Simulation summary

Q: What does DFT-PBEsol give for Sn solute at the Σ9(114)[11̄0] STGB in fcc Rh (1 solute atom per 1.23 nm²) (remark: only its sign in r2SCAN was checked against measurements; the fracture surfaces are metastable)?
A: The change in Griffith work of interfacial separation per solute atom (Rice-Wang, negative if embrittling), solute kept at the site where cleavage finds it is -0.29 eV.

Q: What does RPBE give for Ga segregant at the Ti-terminated Mo(110)/TiN(111) coincidence interface (solute coverage 1 atom per 0.98 nm², 14:13 coincidence cell, 0.8° rotation, TiN strained 0.2% and -2.7%) (remark: the same calculation in r2SCAN missed its lab check; an idealized interface, with no sites tried inside the TiN)?
A: The solute-induced change in the work of separation per solute atom in the Rice-Wang model, solute on the Mo side after fracture (negative = embrittling) is -0.81 eV.

Task: estimate the DFT-r2SCAN result for Mg at the Σ19 (331)[1-10] symmetric tilt grain boundary in fcc Cu (one solute atom per 1.11 nm²) (remark: only its sign was checked against measurements).
Answer: Rice-Wang change in work of separation per solute atom, solute at its most stable site on either fracture surface (negative if embrittling) -0.42 eV and change in work of separation per unit area (solute at its most stable site on either fracture surface) -0.06 J/m²

Task: estimate the DFT-r2SCAN result for antimony at the coincidence-lattice interface between Mo(110) and bcc Ta(110) (0.63 nm² of interface per solute atom, supercell with 9:8 surface cells, rotation angle 19.5°, in-plane strains in Ta of 1.1% and 1.1%) (remark: this method missed its lab check; an idealized interface, with no sites tried inside the Ta; an atom of the conductor has entered the other material).
Answer: solute-induced change in the work of separation per solute atom in the Rice-Wang model, solute on the Ta side after fracture (negative = embrittling) -3.43 eV and change in work of separation per unit area (solute on the Ta fracture surface) -0.87 J/m²

Task: estimate the DFT-PBEsol result for Mg at the coincidence interface of Mo(110) with β-Si3N4(0001) (one solute atom per 1.05 nm², matched at 15:2 surface cells, rotated by 19.5°, Si3N4 strained by 3.6% and 1.5%) (remark: the same calculation in r2SCAN missed its lab check; an idealized interface, with no sites tried inside the Si3N4; the fracture surfaces are metastable; the parted face has a broken bond, near which the guest sits; includes a transfer of charge that parted faces wouldn't have).
Answer: Rice-Wang change in work of separation per solute atom, solute on the Si₃N₄ fracture surface (negative if embrittling) -2.67 eV

Task: estimate the DFT-r2SCAN result for Mo replacing Ni at the (101) twin boundary in NiSi with the MnP structure (1 solute atom per 1.01 nm²) (remark: not checked against measurements; the fracture surfaces are metastable).
Answer: Rice-Wang change in work of separation per solute atom, solute at its most stable site on either fracture surface (negative if embrittling) -1.26 eV, change in work of separation per unit area (solute at its most stable site on either fracture surface) -0.20 J/m² and E(solute at its most stable site on either fracture surface) − E(solute substituted in bulk NiSi) -1.49 eV

Task: estimate the DFT-r2SCAN result for Mg on the Co site at the CSL interface between Si-terminated CoSi₂(111) and β-Si₃N₄(0001) (solute coverage 1 atom per 0.49 nm², 4:1 coincidence cell, 0° rotation, Si₃N₄ strained -1.2% and -1.2%) (remark: this method missed its lab check; an idealized interface, with no sites tried inside the Si3N4; depends on the coverage, as the cell is narrow; the fracture surfaces are metastable).
Answer: Rice-Wang change in work of separation per solute atom, solute on the CoSi₂ fracture surface (negative if embrittling) -0.51 eV and areal change in work of separation caused by the solute (negative if embrittling), solute on the CoSi₂ fracture surface -0.17 J/m²

Task: estimate the RPBE result for C segregated at the Σ5 (310)[001] symmetric tilt grain boundary in fcc Au (1 solute atom per 0.54 nm²) (remark: only its sign in r2SCAN was checked against measurements; may depend strongly on the coverage).
Answer: Rice-Wang change in work of separation per solute atom, solute at its most stable site on either fracture surface (negative if embrittling) -0.31 eV

Q: What does RPBE+D4 give for Hf at the coincidence interface between Cu(111) and bilayer graphene (one solute atom per 0.66 nm², matched at 12:13 surface cells, rotated by 16.1°, graphene strained by -1.5% and -1.5%) (remark: the same calculation in r2SCAN missed its lab check; an idealized interface, with no sites tried inside the graphene)?
A: The W_sep(with solute) − W_sep(clean) per solute atom (Rice-Wang, solute on the graphene fracture surface) is 4.88 eV.

Q: What does r2SCAN+rVV10 give for interstitial N at the coincidence interface of B20 CoSi(001) with two sheets of graphene (one solute atom per 0.77 nm², matched at 4:15 surface cells, rotated by 15°, graphene strained by 0.8% and -3%) (remark: the same calculation in r2SCAN missed its lab check; an idealized interface, with no sites tried inside the graphene; r2SCAN probably overstates its magnetism; may not be fully relaxed; the host has moments that may be an artifact; the interface was relaxed in a higher electronic state)?
A: The W_sep(with solute) − W_sep(clean) per solute atom (Rice-Wang, solute on the graphene fracture surface) is 4.63 eV and the ΔW_sep per area, solute on the graphene fracture surface is 0.97 J/m².

Task: estimate the RPBE result for Zn-segregated Cu(111)/3C-SiC(1̄1̄1̄) coincidence interface, C-terminated (solute coverage 1 atom per 0.72 nm², 13:9 coincidence cell, 13.9° rotation, SiC strained -1.4% and -1.4%) (remark: the same calculation in r2SCAN missed its lab check; an idealized interface, with no sites tried inside the SiC; includes a transfer of charge that parted faces wouldn't have).
Answer: Rice-Wang change in work of separation per solute atom, solute on the SiC fracture surface (negative if embrittling) -0.50 eV

Task: estimate the DFT-PBEsol result for Ti at the Rh(111)/bcc Ta(110) coincidence interface (0.75 nm² of interface per solute atom, supercell with 6:5 surface cells, rotation angle 19.5°, in-plane strains in Ta of -0.4% and -2.4%) (remark: the same calculation in r2SCAN missed its lab check; an idealized interface, with no sites tried inside the Ta; the conductor would break within itself first).
Answer: solute-induced change in the work of separation per solute atom in the Rice-Wang model, solute on the Ta side after fracture (negative = embrittling) 3.11 eV

Task: estimate the RPBE result for W-for-Ni substitution at the Σ5 (210)[001] symmetric tilt grain boundary in NiAl of CsCl type (1 solute atom per 0.73 nm²) (remark: not checked against measurements).
Answer: change in Griffith work of interfacial separation per solute atom (Rice-Wang, negative if embrittling), solute kept at the site where cleavage finds it 0.34 eV

Task: estimate the DFT-PBEsol result for Ru_Si substitutional defect at the coincidence-site interface of tetragonal-phase WSi₂(110) and Ti-terminated TiN(111) (solute coverage 1 atom per 0.71 nm², 4:9 coincidence cell, 0.2° rotation, TiN strained 1.2% and 0.4%) (remark: the same calculation in r2SCAN missed its lab check; an idealized interface, with no sites tried inside the TiN; the conductor would break within itself first).
Answer: Rice-Wang change in work of separation per solute atom, solute on the WSi₂ fracture surface (negative if embrittling) -0.92 eV

Task: estimate the DFT-PBEsol result for interstitial F at the (112)[1-10] symmetric tilt grain boundary in C11b MoSi2 (one solute atom per 0.82 nm²) (remark: not checked against measurements; on the faces it's nearly two separate defects).
Answer: change in Griffith work of interfacial separation per solute atom (Rice-Wang, negative if embrittling), solute kept at the site where cleavage finds it -2.88 eV

Task: estimate the DFT-PBEsol result for Nb at the coincidence interface of Cu(111) with Ru(0001) (one solute atom per 0.72 nm², matched at 13:12 surface cells, rotated by 16.1°, Ru strained by -2.7% and -2.7%) (remark: the same calculation in r2SCAN missed its lab check; an idealized interface, with no sites tried inside the Ru; the conductor would break within itself first).
Answer: solute-induced change in the work of separation per solute atom in the Rice-Wang model, solute on the Ru side after fracture (negative = embrittling) 0.55 eV

Task: estimate the DFT-r2SCAN result for Mg substituting for Ru at the coincidence interface of RuAl(110) with O-terminated α-quartz SiO2(0001) (one solute atom per 1.26 nm², matched at 10:6 surface cells, rotated by 0°, SiO2 strained by 1.1% and -1%) (remark: this method missed its lab check; an idealized interface, with no sites tried inside the SiO2; the partner has distorted; may not be fully relaxed; the host has moments that may be an artifact; the interface was relaxed in a higher electronic state; the conductor would break within itself first; the fracture surfaces are metastable; the bare oxygen-rich face may have a lower form).
Answer: Rice-Wang change in work of separation per solute atom, solute on the RuAl fracture surface (negative if embrittling) 1.63 eV and areal change in work of separation caused by the solute (negative if embrittling), solute on the RuAl fracture surface 0.21 J/m²

Task: estimate the DFT-PBEsol result for W_Si at the (131) twin boundary in C54 TiSi₂ (1 solute atom per 0.73 nm², axes chosen with a < b < c) (remark: not checked against measurements).
Answer: change in Griffith work of interfacial separation per solute atom (Rice-Wang, negative if embrittling), solute kept at the site where cleavage finds it 0.31 eV

Task: estimate the DFT-r2SCAN result for P substituting for Al at the coincidence interface of IrAl(110) with Ta-terminated WC-type TaN(0001) (one solute atom per 1.14 nm², matched at 9:16 surface cells, rotated by 5.9°, TaN strained by -0.4% and -4.2%) (remark: this method missed its lab check; an idealized interface, with no sites tried inside the TaN; the host has moments that may be an artifact; the conductor would break within itself first).
Answer: Rice-Wang change in work of separation per solute atom, solute on the IrAl fracture surface (negative if embrittling) -0.73 eV and areal change in work of separation caused by the solute (negative if embrittling), solute on the IrAl fracture surface -0.10 J/m²

Q: What does DFT-PBEsol give for F at the coincidence-lattice interface of Ru(0001) on Ti(0001) (1.01 nm² of interface per solute atom, supercell with 16:13 surface cells, rotation angle 13.9°, in-plane strains in Ti of 2.2% and 2.2%) (remark: the same calculation in r2SCAN missed its lab check; an idealized interface, with no sites tried inside the Ti; a lower structure may exist; a lower, rearranged form isn't counted; the conductor would break within itself first)?
A: The solute-induced change in the work of separation per solute atom in the Rice-Wang model, solute on the Ru side after fracture (negative = embrittling) is 0.32 eV.

Q: What does DFT-PBEsol give for interstitial C in the Σ5 (310)[001] symmetric tilt GB of the L1_2 phase Al₃Sc (1 solute atom per 1.06 nm²) (remark: not checked against measurements)?
A: The change in Griffith work of interfacial separation per solute atom (Rice-Wang, negative if embrittling), solute kept at the site where cleavage finds it is 0.04 eV.

Q: What does DFT-r2SCAN give for N at the coincidence interface of Cu(111) with Ta-terminated rock-salt TaN(111) (one solute atom per 0.72 nm², matched at 13:9 surface cells, rotated by 13.9°, TaN strained by -2.3% and -2.3%) (remark: this method missed its lab check; an idealized interface, with no sites tried inside the TaN; the partner has distorted; the conductor would break within itself first)?
A: The solute-induced change in the work of separation per solute atom in the Rice-Wang model, solute on the Cu side after fracture (negative = embrittling) is 2.13 eV and the change in work of separation per unit area (solute on the Cu fracture surface) is 0.47 J/m².

Task: estimate the DFT-PBEsol result for Cu_Mo substitutional defect at the coincidence-site interface of tetragonal-phase MoSi₂(110) and N-terminated TiN(111) (solute coverage 1 atom per 0.71 nm², 4:9 coincidence cell, 0.1° rotation, TiN strained 0.9% and 0.6%) (remark: the same calculation in r2SCAN missed its lab check; an idealized interface, with no sites tried inside the TiN; the fracture surfaces are metastable).
Answer: Rice-Wang change in work of separation per solute atom, solute on the MoSi₂ fracture surface (negative if embrittling) -1.90 eV

Task: estimate the DFT-r2SCAN result for Zr substituting for Al at the Σ5 (310)[001] symmetric tilt grain boundary in θ-CuAl2 (one solute atom per 0.91 nm²) (remark: not checked against measurements).
Answer: change in Griffith work of interfacial separation per solute atom (Rice-Wang, negative if embrittling), solute kept at the site where cleavage finds it 0.74 eV, ΔW_sep (solute at its as-cleaved surface site) 0.13 J/m² and solute segregation energy to the free surface of CuAl₂, substitutional bulk reference, no migration to another surface site after cleavage (negative favours segregation) 0.11 eV